compound  space group  case  functional  remark  result
tetragonal WMo3Ge4Si4  P4mm  Si-site Bi (next to 3 Ge, 3 Mo, 2 Si and 2 W), site fraction 1/8  WC  -  electronic DOS in a window of about ±0.4 eV centered on the Fermi energy 0.248 states/eV per atom
LiPt6Pd  P4/mmm  neutral Pt vacancy (next to 4 Pd and 8 Pt), 32-atom cell  RPBE  -  electronic DOS in a window of about ±0.4 eV centered on the Fermi energy 1.080 states/eV per atom
Si5C  Imm2  B substituting for C, 20% B  DFT (PBEsol)  -  electronic DOS in a window of about ±0.4 eV centered on the Fermi energy 0.087 states/eV per atom
cubic CdO  Fm-3m  neutral vacancy on the Cd sublattice, calculated in a cell of 32 atoms  r2SCAN meta-GGA  doubtful  electronic DOS in a window of about ±0.4 eV centered on the Fermi energy 0.326 states/eV per atom
HfTiGeSi3  C2  neutral Hf-on-Ge antisite, 36-atom cell  DFT (PBE)  -  electronic DOS in a window of about ±0.4 eV centered on the Fermi energy 0.390 states/eV per atom
monoclinic HfTa3WC5  Cm  -  DFT (PBE)  -  electronic DOS in a window of about ±0.4 eV centered on the Fermi energy 0.324 states/eV per atom
Li2MgAg4Cd  R-3m  In substituting for Cd, 1 in 4  DFT (PBEsol)  -  electronic DOS in a window of about ±0.4 eV centered on the Fermi energy 0.310 states/eV per atom
hexagonal SrPtSb  P-6m2  neutral antisite Sb on the Pt sublattice, +0.75% biaxial epitaxial strain on (0001) (ordered-phase indexing), 24-atom simulation cell  DFT (PBEsol)  -  electronic DOS in a window of about ±0.4 eV centered on the Fermi energy 0.441 states/eV per atom
Ti2NbN3  I4/mmm  neutral Nb vacancy, 30-atom cell  DFT-LDA  -  electronic DOS in a window of about ±0.4 eV centered on the Fermi energy 0.397 states/eV per atom
monoclinic HfTi2TaSi8  Pm  neutral vacancy on the Si sublattice (site 4 of 8), calculated in a cell of 24 atoms  DFT (PBE)  -  electronic DOS in a window of about ±0.4 eV centered on the Fermi energy 0.303 states/eV per atom
tetragonal Sn2CGe  P-4m2  neutral antisite Sn on the Ge sublattice, calculated in a cell of 32 atoms  DFT (PBE)  -  electronic DOS in a window of about ±0.4 eV centered on the Fermi energy 0.244 states/eV per atom
monoclinic TiPtNi2Si4  Pm  -  DFT (PBE)  -  electronic DOS in a window of about ±0.4 eV centered on the Fermi energy 0.563 states/eV per atom
orthorhombic CoNiSi4  Pmmn  Co-site Fe, site fraction 1/4  DFT (PBE)  -  electronic DOS in a window of about ±0.4 eV centered on the Fermi energy 0.251 states/eV per atom
rhombohedral ordered Si0.5Ge0.25Sn0.25  R3m  -  DFT (PBE)  -  electronic DOS in a window of about ±0.4 eV centered on the Fermi energy 0.099 states/eV per atom
hexagonal Ti6AlSiC4  P-6m2  C-site O (site 1 of 2), site fraction 1/16  r2SCAN meta-GGA  -  electronic DOS in a window of about ±0.4 eV centered on the Fermi energy 0.323 states/eV per atom
Sr3VRuO7  I4mm  neutral V interstitial, 24-atom cell  vdW-DF-C09  -  electronic DOS in a window of about ±0.4 eV centered on the Fermi energy 0.510 states/eV per atom; spin polarization around the Fermi energy 61.88 %; total spin magnetic moment of the cell 4.247 μB; max. atomic spin moment ms 1.879 μB